DFT-PBEsol gives neutral V_Ge in tetragonal SnGeSi (I-4m2) (30-atom cell, μ_i = μ_i(pure element)) a formation energy E_f of 1.92 eV.
PET-MAD-S 1.6 (machine-learned potential) gives neutral V_Cu (site 2 of 3) in orthorhombic AuCu5 (Cmmm) (gold-rich, 36 atoms/cell) a formation energy E_f of 1.04 eV.
DFT-PBEsol gives neutral V_Ag in tetragonal HfAuAg (P4/nmm) (24-atom cell, μ_i = μ_i(pure element)) a formation energy E_f of 0.93 eV.
DFT-HSE06 gives neutral H_i in trigonal barium disilicide (P-3m1) (barium-rich, 27 atoms/cell) (remark: doubtful: it includes the strain energy of another functional's geometry) a formation energy E_f of -0.03 eV.
vdW-DF2 gives neutral N_i in tetragonal SrMg8Zn4 (I4/mmm) (52-atom cell, μ_i = μ_i(pure element)) (remark: doubtful: it includes the strain energy of another functional's geometry) a formation energy E_f of -1.85 eV.
r2SCAN+rVV10 predicts that neutral V_Te (site 4 of 5) in monoclinic Cd2Zn3Te5 (Cm) (30-atom cell, μ_i = μ_i(pure element)) (remark: doubtful: it includes the strain energy of another functional's geometry) has a formation energy E_f of 3.28 eV.
DFT-PBEsol predicts that neutral Re_i in triclinic Re2SeTe3 (P-1) (36-atom cell, μ_i = μ_i(pure element)) (remark: doubtful: it includes the strain energy of another functional's geometry) has a formation energy E_f of 4.62 eV.
DFT-PBEsol predicts that neutral V_P (site 1 of 2) in trigonal Ga5AlP2As4 (P3m1) (36-atom cell, μ_i = μ_i(pure element)) has a formation energy E_f of 3.28 eV.
DFT-PBEsol gives neutral V_Si (site 1 of 3) in orthorhombic Ge2Si3C5 (Imm2) (50-atom cell, μ_i = μ_i(pure element)) a formation energy E_f of 6.47 eV.
DFT-PBEsol gives neutral V_Zr in tetragonal Zr2Cu2GeSiAs2 (P-4m2) (32-atom cell, μ_i = μ_i(pure element)) a formation energy E_f of 4.02 eV.
DFT-HSE06 predicts that neutral Al_W (next to 12 Al) in tetragonal TiW2Al5 (P4/mmm) (32-atom cell, μ_i = μ_i(pure element)) (remark: doubtful: it includes the strain energy of another functional's geometry) has a formation energy E_f of 0.33 eV.
r2SCAN+SOC predicts that a neutral Pt vacancy in Ti3Pt2PdZn2Al (Amm2) (27-atom cell, from the pure elements) (remark: doubtful: it includes the strain energy of another functional's geometry) has a formation energy E_f of 3.81 eV.
DFT-r2SCAN predicts that neutral C_i in trigonal CaPt6B2 (P-31m) (27-atom cell, μ_i = μ_i(pure element)) has a formation energy E_f of 2.35 eV.
AM05 predicts that neutral V_La in tetragonal MgLa2YN (P4/mmm) (30-atom cell, μ_i = μ_i(pure element)) (remark: doubtful: it includes the strain energy of another functional's geometry) has a formation energy E_f of 2.46 eV.
optB88-vdW gives neutral Sn_i in monoclinic AuInSn (Cm) (36-atom cell, μ_i = μ_i(pure element)) (remark: doubtful: it includes the strain energy of another functional's geometry) a formation energy E_f of 2.34 eV.
r2SCAN+D3(BJ)-ATM+SOC predicts that neutral S_i in rhombohedral Y8GeSe3S3 (R-3m) (30-atom cell, μ_i = μ_i(pure element)) (remark: doubtful: it includes the strain energy of another functional's geometry) has a formation energy E_f of -4.90 eV.
DFT-PBEsol predicts that neutral V_Ni (site 4 of 4) in monoclinic Sc3Ni7P4 (C2/m) (28-atom cell, μ_i = μ_i(pure element)) has a formation energy E_f of 1.49 eV.
DFT-PBEsol gives neutral V_Ga in tetragonal Mg2Ir2Ga (P4/mbm) (40-atom cell, μ_i = μ_i(pure element)) (remark: doubtful) a formation energy E_f of 3.84 eV.
DFT-r2SCAN gives neutral V_Sn in tetragonal SnSi5C6 (P-4m2) (48-atom cell, μ_i = μ_i(pure element)) a formation energy E_f of 4.50 eV.
DFT-HSE06 gives neutral V_Pd in rhombohedral PtPd3Cu3 (R-3) (28-atom cell, μ_i = μ_i(pure element)) (remark: doubtful: it includes the strain energy of another functional's geometry) a formation energy E_f of 1.28 eV.
DFT-PBEsol predicts that neutral v_V (next to 8 V) in cubic V3W (Fm-3m) (tungsten-rich, 32 atoms/cell) has a formation energy E_f of 3.10 eV.
DFT-HSE06 gives neutral V_Zn in hexagonal ZrZn3 (P63/mmc) (zinc-rich, 24 atoms/cell) (remark: doubtful: it includes the strain energy of another functional's geometry) a formation energy E_f of 1.63 eV.
DFT-PBEsol predicts that a neutral Zn-on-Sc antisite (site 3 of 3) in Sc6ZnGeN8 (P-42m) (32-atom cell, from the pure elements) has a formation energy E_f of 4.92 eV.
SCAN+rVV10 predicts that neutral In_Al in tetragonal InGa2AlSb4 (I-42m) (32-atom cell, μ_i = μ_i(pure element)) has a formation energy E_f of 0.17 eV.
DFT-PBEsol predicts that a neutral Ir-on-Ti antisite (site 1 of 2) in Ti5TaIr2 (P-4m2) (32-atom cell, from the pure elements) has a formation energy E_f of -1.11 eV.
DFT-PBEsol predicts that neutral O_i in tetragonal SrZn3Ga (I4mm) (25-atom cell, μ_i = μ_i(pure element)) has a formation energy E_f of -2.90 eV.
DFT-r2SCAN predicts that neutral Al_Ag in tetragonal VAgAl2 (P4/mmm) (32-atom cell, μ_i = μ_i(pure element)) has a formation energy E_f of 0.79 eV.
PET-OMat-S (machine-learned potential) predicts that neutral V_Ti (site 1 of 2) in rhombohedral Hf3Ti4TaN8 (R-3m) (32-atom cell, μ_i = μ_i(pure element)) has a formation energy E_f of 1.95 eV.
DFT-r2SCAN gives neutral V_W (next to 3 Mo and 5 W) in monoclinic W4Mo3 (C2/m) (molybdenum-rich, 28 atoms/cell) a formation energy E_f of 3.46 eV.
PET-OMat-S (machine-learned potential) predicts that a neutral Sr-on-La antisite (site 2 of 3) in SrLa3Au4 (P4/mmm) (32-atom cell, from the pure elements) has a formation energy E_f of 0.02 eV.
MS0 gives neutral V_Al (site 4 of 6) in trigonal CoAl11 (P-3m1) (cobalt-rich, 48 atoms/cell) (remark: doubtful: it includes the strain energy of another functional's geometry) a formation energy E_f of 0.31 eV.
DFT (LDA) gives neutral Cu_Ge in monoclinic copper cadmium germanium selenide (Pc) (32-atom cell, μ_i = μ_i(pure element)) (remark: doubtful: it includes the strain energy of another functional's geometry) a formation energy E_f of 1.03 eV.